First-principles data

Calculations on Lu2Ru2Al (Immm, orthorhombic) with DFT (r2SCAN) yield a crystal density of 10.09 g/cc, a formation energy with respect to competing phases of 15 meV/atom, an atomisation energy per atom of 5.51 eV atom⁻¹ and a total DOS at the Fermi energy of 0.70 per eV per atom.
With r²SCAN+rVV10, we obtain for InOCl (P4/nmm, tetragonal) a crystal density of 5.95 g/cc, a formation energy with respect to competing phases of 173 meV/atom and an atomisation energy per atom of 3.81 eV atom⁻¹. Experiment gives InOCl (Pmmn) a density of 4.64 g/cm³.
Calculations on Pt3AgB (P3m1, trigonal) with DFT (PBE) yield a crystal density of 16.27 g/cc, a formation energy with respect to competing phases of 52 meV/atom, an atomisation energy per atom of 5.20 eV atom⁻¹ and a total DOS at the Fermi energy of 0.55 per eV per atom.
Calculations on LiGaSi2N4 (I-4) with DFT (r2SCAN) yield a crystal density of 3.99 g/cc, a formation energy with respect to competing phases of 26 meV/atom and an atomisation energy per atom of 5.24 eV atom⁻¹.
With DFT (r2SCAN), we obtain for CaAl4O7 (C2/c) a crystal density of 2.90 g/cc, a formation energy with respect to competing phases of 2 meV/atom and an atomisation energy per atom of 6.34 eV atom⁻¹. Measurements on CaAl4O7 (C2/c) find a density of 2.91 g/cm³ (293 K).
Calculations on NaH (P6_3/mmc, hexagonal) with DFT (r2SCAN) yield a crystal density of 1.43 g/cc, a formation energy with respect to competing phases of 58 meV/atom and an atomisation energy per atom of 1.94 eV atom⁻¹. Experimentally, NaH (Fm-3m) has a cohesive energy of 1.98 eV per atom. Experimentally, NaH (cubic, Fm-3m) has a density of 1.39 g/cm³.
Calculations on Sr2BiTaO6 (R3, rhombohedral) with DFT (r2SCAN) yield a crystal density of 7.29 g/cc and an atomisation energy per atom of 5.84 eV atom⁻¹.
With DFT (r2SCAN), we obtain for CsOH (Pnma) a crystal density of 4.07 g/cc, a formation energy with respect to competing phases of 22 meV/atom and an atomisation energy per atom of 3.34 eV atom⁻¹.
Calculations on ordered Mg0.5Cd0.5Ag (Fm-3m, cubic) with DFT (PBE) yield a crystal density of 7.74 g/cc, a formation energy with respect to competing phases of -14 meV/atom, an atomisation energy per atom of 2.00 eV atom⁻¹ and a total DOS at the Fermi energy of 0.28 per eV per atom.
With r²SCAN+rVV10, we obtain for rocksalt YTe a crystal density of 6.22 g/cc, a formation energy with respect to competing phases of 35 meV/atom, an atomisation energy per atom of 4.97 eV atom⁻¹ and a total DOS at the Fermi energy of 0.56 per eV per atom.
Calculations on Li2ZrN2 (P-3m1) with DFT (r2SCAN) yield a crystal density of 4.37 g/cc, a formation energy with respect to competing phases of -114 meV/atom and an atomisation energy per atom of 5.00 eV atom⁻¹.
Calculations on Li2PbF6 (R-3, rhombohedral) with r²SCAN+rVV10 yield a crystal density of 5.17 g/cc, a formation energy with respect to competing phases of 106 meV/atom and an atomisation energy per atom of 3.86 eV atom⁻¹.
Calculations on anatase-type SnO2 (I41/amd) with DFT (r2SCAN) yield a crystal density of 6.13 g/cc, a formation energy with respect to competing phases of 86 meV/atom and an atomisation energy per atom of 4.76 eV atom⁻¹. In the lab, SnO2 (P42/mnm) shows a cohesive energy of 4.76 eV per atom (heats of formation). In the lab, SnO2 (cassiterite, P42/mnm) shows a density of 6.9 g/cm³ (specific gravity).
Calculations on Ru2AlGe2 (P4/mmm) with DFT (r2SCAN) yield a crystal density of 8.38 g/cc, a formation energy with respect to competing phases of 33 meV/atom, an atomisation energy per atom of 5.23 eV atom⁻¹ and a total DOS at the Fermi energy of 0.35 per eV per atom.
With DFT (r2SCAN), we obtain for Ni2Rh2Pt (I4/mmm, tetragonal) a crystal density of 13.29 g/cc, a formation energy with respect to competing phases of 39 meV/atom, an atomisation energy per atom of 5.20 eV atom⁻¹ and a total DOS at the Fermi energy of 1.00 per eV per atom.
With r²SCAN+rVV10, we obtain for rucklidgeite (PbBi2Te4) a crystal density of 7.78 g/cc, a formation energy with respect to competing phases of -2 meV/atom and an atomisation energy per atom of 2.94 eV atom⁻¹. Experiment gives it a density of 7.93 g/cm³ (trigonal, X-ray density).
Calculations on AuPb2 (P6_3mc, hexagonal) with r²SCAN+rVV10 yield a crystal density of 12.61 g/cc, a formation energy with respect to competing phases of 65 meV/atom, an atomisation energy per atom of 3.35 eV atom⁻¹ and a total DOS at the Fermi energy of 0.45 per eV per atom.
With DFT (r2SCAN), we obtain for ZnMoO4 (P2/c, monoclinic) a crystal density of 5.72 g/cc, a formation energy with respect to competing phases of -26 meV/atom and an atomisation energy per atom of 5.06 eV atom⁻¹. In experiments on ZnMoO4 (P-1), the density is 4.34 g/cm³.
With DFT (r2SCAN), we obtain for Ni2Ga2Si (P-3m1) a crystal density of 7.27 g/cc, a formation energy with respect to competing phases of 22 meV/atom, an atomisation energy per atom of 4.33 eV atom⁻¹ and a total DOS at the Fermi energy of 0.24 per eV per atom.
With r²SCAN+rVV10, we obtain for RbBaSrPt (P3m1, trigonal) a crystal density of 4.14 g/cc, a formation energy with respect to competing phases of 49 meV/atom, an atomisation energy per atom of 3.24 eV atom⁻¹ and a total DOS at the Fermi energy of 0.51 per eV per atom.
Calculations on CuSe2 (Pa-3, cubic) with DFT (r2SCAN) yield a crystal density of 6.38 g/cc, a formation energy with respect to competing phases of 6 meV/atom, an atomisation energy per atom of 3.11 eV atom⁻¹ and a total DOS at the Fermi energy of 0.57 per eV per atom.
With DFT (PBE), we obtain for La3Al2Ge2 (Immm) a crystal density of 5.56 g/cc, a formation energy with respect to competing phases of -7 meV/atom, an atomisation energy per atom of 4.57 eV atom⁻¹ and a total DOS at the Fermi energy of 0.52 per eV per atom.
With r²SCAN+rVV10, we obtain for YZnGa (P63/mmc) a crystal density of 6.25 g/cc, a formation energy with respect to competing phases of 24 meV/atom, an atomisation energy per atom of 3.68 eV atom⁻¹ and a total DOS at the Fermi energy of 0.39 per eV per atom.
Calculations on Fe8Be4Si4H (Pm, monoclinic) (spin polarisation off) with DFT (r2SCAN) yield a crystal density of 6.41 g/cc, an atomisation energy per atom of 4.40 eV atom⁻¹ and a total DOS at the Fermi energy of 0.935 per eV per atom.
Calculations on ZnBeS2 (Pmc21) with DFT (r2SCAN) yield a crystal density of 3.39 g/cc, a formation energy with respect to competing phases of 45 meV/atom and an atomisation energy per atom of 3.85 eV atom⁻¹.
Calculations on Cs3B2I9 (P-3m1, trigonal) with r²SCAN+rVV10 yield a crystal density of 4.31 g/cc, an atomisation energy per atom of 2.63 eV atom⁻¹ and a total DOS at the Fermi energy of 0.402 per eV per atom.
With rev-vdW-DF2, we obtain for Zn2PtCl8 (P-3, trigonal) a crystal density of 3.71 g/cc and a formation energy with respect to competing phases of 136 meV/atom.
Calculations on BaSrTi2O6 (R3m, rhombohedral) with DFT (r2SCAN) yield a crystal density of 5.54 g/cc, a formation energy with respect to competing phases of 9 meV/atom and an atomisation energy per atom of 6.43 eV atom⁻¹.
Calculations on Be2Al (Fd-3m) with DFT (r2SCAN) yield a crystal density of 2.40 g/cc, an atomisation energy per atom of 3.66 eV atom⁻¹ and a total DOS at the Fermi energy of 0.278 per eV per atom.
With DFT (LDA), we obtain for LaFeGe3 (I4mm) a crystal density of 7.69 g/cc and a total DOS at the Fermi energy of 0.48 per eV per atom.
Calculations on ThCr2Si2 (I4/mmm, tetragonal) with DFT (PBE) yield a crystal density of 7.47 g/cc, a formation energy with respect to competing phases of 20 meV/atom, an atomisation energy per atom of 5.20 eV atom⁻¹ and a total DOS at the Fermi energy of 0.64 per eV per atom. As measured, it has a density of 7.53 g/cm³ (ThCr2Si2 type, X-ray density, X-ray diffraction).
With DFT (r2SCAN), we obtain for Zn2SiO4 (Fddd, orthorhombic) a crystal density of 3.89 g/cc, a formation energy with respect to competing phases of 61 meV/atom and an atomisation energy per atom of 4.91 eV atom⁻¹. In experiments on Zn2SiO4 (willemite, R-3), the density is 4 g/cm³.